Computed values

Q: What does PBEsol give for the cobalt zirconium silicide Co2Zr3Si4 [C2/m, monoclinic]?
A: The density of states within about 0.4 eV of the Fermi level is 0.606 states/eV per atom.

Q: What does r2SCAN give for C14 Laves phase TaCo2?
A: The density of states within about 0.4 eV of the Fermi level is 1.237 states/eV per atom, the spin polarisation near the Fermi level is -15.69 % and the largest spin moment on one atom is 1.688 μB.

Task: estimate the MS0 result for 2H-TaSe2 [P63/mmc, hexagonal] (remark: doubtful: a reported test of magnetic order or of stability may not show what is said of it).
Answer: density of states within about 0.4 eV of the Fermi level 0.627 states/eV per atom

Q: What does PBEsol give for the potassium boride KB6 [Pm-3m, cubic]?
A: The density of states within about 0.4 eV of the Fermi level is 0.277 states/eV per atom.

Q: What does HSE06 give for an iodine atom occupying a sulfur lattice site in Ag2CuSbS4 [I-42m, tetragonal] (1-in-16 replacement)?
A: The density of states within about 0.4 eV of the Fermi level is 0.152 states/eV per atom.

Q: What does PBEsol give for a neutral zinc monovacancy in intermetallic Zr3AgZn2 [P4/mmm, tetragonal] (24-atom supercell)?
A: The density of states within about 0.4 eV of the Fermi level is 0.858 states/eV per atom.

Task: estimate the r2SCAN result for intermetallic IrPtNi2Al4 [Cm, monoclinic].
Answer: density of states within about 0.4 eV of the Fermi level 0.417 states/eV per atom

Task: estimate the r2SCAN+SOC result for intermetallic TiPt2CuAl2 [P2/m, monoclinic].
Answer: density of states within about 0.4 eV of the Fermi level 0.421 states/eV per atom

Task: estimate the r2SCAN result for a zirconium atom occupying a tantalum lattice site in Ta2GaC MAX phase [P63/mmc, hexagonal] (1-in-16 replacement).
Answer: density of states within about 0.4 eV of the Fermi level 0.335 states/eV per atom

Q: What does r2SCAN give for a selenium atom occupying an antimony lattice site in Ge2SbS3 [P-1, triclinic] (1-in-6 replacement)?
A: The density of states within about 0.4 eV of the Fermi level is 0.171 states/eV per atom.

Q: What does HSE06 give for Zn substituting for Al in Rh3Ga2Al2 [R-3m] (1 in 8)?
A: The density of states within about 0.4 eV of the Fermi level is 0.346 states/eV per atom.

Q: What does r2SCAN+SOC give for intermetallic Hf6CuGa2 [P-62m, hexagonal]?
A: The density of states within about 0.4 eV of the Fermi level is 0.821 states/eV per atom.